amorphous phase of InGaZnO4 (270 K/ps quench), O atom (bonded to 1 In and 2 Zn; to 1 In and 3 Zn without the defect; 2.76 Å from the defect) at an O vacancy (charge +2; the missing O was bonded to 1 In, 1 Ga and 1 Zn; nearest metals Zn at 2.0 Å, In at 2.3 Å, Ga at 2.5 Å, Zn at 3.1 Å and In at 3.3 Å) by HSE06 on r2SCAN geometries (remark: such values missed their lab check; a learned potential made the glass; the sign means little, as η is near 1) → oxygen-17 quadrupolar coupling C_Q -5.62 MHz
α-aluminum oxide, Si_i by DD-RSH-CAM (remark: a lower state may be missing; a charge may not be stable; this method missed its lab check on levels) → E_ZPL (hole capture, initial charge +3) 5.54 eV, d_FC (hole capture, initial charge state +3) 2.62 eV, emission peak energy for radiative hole capture in charge state +3 2.91 eV, PL FWHM (300 K, hole capture, initial charge +3) 1.07 eV
gaseous Mo(iPr)Cl5, name: pentachloro(isopropyl)molybdenum by r2SCAN-D4//ωB97X-D3(BJ) (remark: not checked against measurements) → vertical ionization energy 8.98 eV, adiabatic ionization potential with rearrangement of the cation 6.76 eV, EA_vert 3.42 eV, adiabatic electron affinity (AEA) 3.77 eV, vertical photodetachment energy of the anion 3.89 eV
bare Al(110) following chlorine adsorption, 4.4 × 10¹⁴ cm⁻² Cl added, removal of one surface atom as AlCl(g), 0.90 nm² surface cell by RPBE//r2SCAN+rVV10 (remark: not checked against measurements; an upper bound) → minimum removal energy over the sites sampled, any ligands coming from the surface 1.62 eV
amorphous Si3N4 with 4.3×10¹⁴ cm⁻² NH2 and 4.3×10¹⁴ cm⁻² NH, reaction [C2H3O2]* + Ru(cymene)(chd) → [C2H3O2]Ru(cymene)* + chd (Ru(cymene)(chd) = (1,3-cyclohexadiene)(p-cymene)ruthenium) at a full inhibitor layer of acetic acid (bound by AcOH + NH2* → C2H3O2* + NH3; 4.3 per nm²), 1.16 nm² supercell by optB88-vdW//r2SCAN+rVV10 (remark: not checked against measurements; its edge-sharing tetrahedra may be unusually reactive; one patch of a glass that a learned potential made; the slab has a lower form) → ΔE_rxn (separated reactants → separated products) 1.93 eV
gas-phase EI fragmentation CrOF2 + e⁻ → [CrOF]⁺ + F + 2e⁻ by B2GP-PLYP-D3(BJ)//ωB97X-D3(BJ) (remark: not checked against measurements; spin-contaminated) → thermodynamic energy threshold E_thr at 0 K 14.48 eV
carbon in #227, H_i–Si_C pair, defect charge +1, C1 point symmetry by RPBE at r2SCAN's lattice → mean bond length d_H–C from the defect H to its 2 nearest C atoms (96-atom host supercell, 1×1×1 k-mesh) 1.146 Å
amorphous multicomponent oxide with In, Ga and Zn cations in a mole ratio of 2:2:1, O atom (bonded to 3 In and 1 Zn; 3.24 Å from the defect) at interstitial H (charge -1; as H on metal; nearest metals In at 1.9 Å, In at 2.0 Å, Zn at 2.5 Å, Ga at 2.7 Å and Zn at 3.1 Å) by LAK on r2SCAN geometries (remark: such values missed their lab check; a learned potential made the glass; usually not the lowest form at this charge; includes a lasting rearrangement of the glass) → oxygen-17 quadrupolar coupling C_Q -2.98 MHz
In9Ni4Y11 in #65, r²SCAN geometry, c < a < b setting by HSE → average Fermi velocity 4.58 ×10⁵ m/s
fluorinated β-Ga2O3(010), with 11.6 F per nm², reaction Ga* + 3 F* + PMe3(g) → Ga vacancy + GaF3(PMe3)(g) at a top Ga atom (originally bonded to 3 F and 2 O), 1.37 nm² cell by ωB97M-V//r2SCAN+rVV10 (remark: not checked against measurements; the surface is metastable, as it has a lower form) → energy change of the overall reaction per etched atom 3.21 eV
amorphous HfO2 with a surface OH density of 6.7 nm⁻², C atom (in C5HF6O2; bonded to O and 2 C; one of 2 alike) of reacted hexafluoroacetylacetone (enol) (split into C5HF6O2 (on Hf) and H (on O)), adsorbed at an areal density of 0.84/nm² by r2SCAN on r2SCAN+rVV10 geometries (remark: one small patch, and a learned potential made the glass; other products may be lower; less sure, as electrons probably drifted into a level that the hole pulls down) → Bader charge on C in the core-hole state, including the charge of the hole -0.28 e, adsorbate Bader electron gain in the core-hole state (overstates charge transfer) 0.17
HZO in #4, Ga_Hf, chemically ordered alloy by r2SCAN with HSE06 band edges (remark: the host's gap may be too narrow; the carriers probably lie mostly on the host's atoms; this method missed its lab check) → (1+/1−) CTL above the VBM 1.03 eV, (1+/1−) CTL below the CBM 4.67 eV
gaseous RuMeCl2⁻, triplet, anion of: dichloro(methyl)ruthenium by ωB97M-V//ωB97X-D3(BJ) (remark: the singlet is spin-contaminated, so the true gap is probably about twice this) → ΔE(triplet → singlet) excluding zero-point energy 0.36 eV
bare Ge(100) with tilted surface dimers in a p(2×2) arrangement, etch step (*Ge)2(*GeBr)GeBr → (*Ge)2GeBr2 + *Ge (Br moving from its neighbour; once the site has reacted with 1 Br2), 1.28 nm² surface cell by HSE06-D3(BJ)//r2SCAN+rVV10 (remark: not checked against measurements; other bonds change too; the product isn't quite the equation's) → reaction energy 0.31 eV
amorphous SiN:H containing 20 at.% hydrogen (modeled as Si44N62H26), one H2 molecule, diffusion bottleneck in a single cell, Si10N10 ring, centred 1.68 Å from the closest atom of the pristine glass, closest contact H···H at 1.94 Å by r2SCAN+rVV10 (remark: the glass is a bond-switching model) → distance covered in the barrier-crossing hop 5.0 Å, maximum net displacement of a glass atom in the jump over the barrier 0.2 Å, E_m of that single hop from its higher-energy site (coarser settings) 0.38 eV, single-jump E_a from the more stable side (coarser settings) 0.61 eV
the reaction AlClI3* → AlI3* + Cl* on Al-terminated γ-TiAl(110) by harmonic transition-state theory on r2SCAN+rVV10//rev-vdW-DF2 (remark: the same calculation in rev-vdW-DF2 missed its lab check on barriers; a bond is so stretched that an adsorbate may be little more than its pieces; the saddle has no imaginary mode on a rigid slab; the slab's lower magnetic state isn't used; a reactant or product has no intact minimum; further bonds break past the saddle) → log10 of the forward rate constant in s⁻¹ at 200 °C 11.8, log10 of the forward rate constant in s⁻¹ at 300 °C 11.8, log10 of the forward rate constant in s⁻¹ at 400 °C 11.9
SiF3CH3* dissociation to CH3* + SiF3* on NiSi2(111)-Si by r2SCAN+rVV10//rev-vdW-DF2 (remark: the same calculation in rev-vdW-DF2 missed its lab check) → activation energy (E_a) relative to the adsorbed reactant state 1.83 eV, TS energy vs. gas-phase reactant 1.52 eV
the gas-phase dissociation GeH2(PH3)⁺ → GeH(PH3)⁺ + H by ωB97M-V//ωB97X-D3(BJ) (remark: not checked against measurements) → energy of dissociation at 0 K 1.97 eV
reaction cyclo[C(CH2CH3)CH2CH2CHCH]* → EtCpH* + H* on Ni-terminated δ-Ni2Si(100) (axes b < a < c), EtCpH: 1-ethylcyclopentadiene by r2SCAN+rVV10//rev-vdW-DF2 (remark: not checked against measurements) → ΔE_rxn (species adsorbed separately) -0.29 eV
an isolated pair of neutral Cr and Xe atoms, lowest electronic state found, relative to the separate atoms by scalar-relativistic Hartree-Fock (remark: not checked against measurements) → interaction energy ΔE_int at 0.3 Å 8169.8 eV, interaction energy ΔE_int at 0.35 Å 5532.3 eV, interaction energy ΔE_int at 0.4 Å 3901.4 eV, interaction energy ΔE_int at 0.45 Å 2827.9 eV, interaction energy ΔE_int at 0.5 Å 2056.1 eV, interaction energy ΔE_int at 0.6 Å 1120.2 eV
elementary step Ti(C6H6)(NH2)* → Ti(C6H6)* + NH2* on TiN(100) with mixed N/Ti termination by optB88-vdW//rev-vdW-DF2 (remark: this method puts whole depositions too far uphill) → ΔE_rxn (species adsorbed separately) 1.36 eV
zirconium monosilicide in #63, complex of one Si atom on an Zr site and one Zr vacancy by RPBE + transition-state theory with r2SCAN vibrations (remark: the same calculation in r2SCAN missed its lab check on diffusion in compounds; a lower path may exist) → log10 D_d ∥ c (defect diffusivity in cm²/s, T = 300 °C) -24.9
B4-type GaN with 41.7% of its cation sites occupied by Sc, columnar dopant ordering along the c axis, fully relaxed Ga28Sc20N48 supercell by HSE (remark: not checked against measurements) → ε_11^S (static, ⊥ c) 10.53, c-axis static dielectric constant, strain-clamped 13.03
Ti substituting for Al at the Σ5 (310)[001] symmetric tilt grain boundary in CsCl-type RuAl, substituting on the most compressed Al site, one solute atom per 0.84 nm² by r²SCAN (remark: not checked against measurements) → ΔE_seg from a substitutional site in bulk RuAl (negative = attractive) 0.63 eV